NiPdPt2Si2 (P-4m2, #115) by RPA@r2SCAN => energy of mixing from PtNiSi and PtPdSi in the P4/nmm structure 13.93 meV/atom